{"compound": "α-cristobalite SiO2(101) with 4.9 single silanols per nm²", "system": "band of the O-H stretch of hydrogen-bonded OH bonded to Si (the higher in wavenumber of 2 such; one mode per cell) at the reacting site after the step O-H* + Hf(MeCp)2Me(OMe) → O-Hf(MeCp)2(OMe)* + CH4, 1.6 nm² cell", "method": "GGA-PBEsol", "remark": "the product may have lower forms", "average length of the bonds undergoing the stretching vibration [angstrom]": 0.996}
{"compound": "β-Si₃N₄(0001) with 6.0 NH₂/nm² and 6.0 NH/nm²", "system": "band of the C-H stretch of CH3 bonded to N (the lower in wavenumber of 2 such; 2 modes per cell) at the reacting site after the step N-H* + SiMe2(NMe2)2 → N-SiMe2(NMe2)* + HNMe2, 1.5 nm² per periodic cell", "method": "r2SCAN+rVV10", "remark": "the product may have lower forms", "average length of the bonds undergoing the stretching vibration [angstrom]": 1.103, "longitudinal interatomic force constant (Cartesian IFC) of the bond [eV/Å²]": 26.8}
{"compound": "H/Si(110) at 1 ML coverage (one H atop each surface Si)", "system": "band of the symmetric Si-C stretch of CH3 bonded to Si (one mode per cell) at the reacting site after the step Si-H* + SiMe3(NMe2) → Si-SiMe3* + HNMe2, 1.3 nm² per periodic cell", "method": "GGA-PBEsol", "remark": "the product may have lower forms", "average length of the bonds undergoing the stretching vibration [angstrom]": 1.879}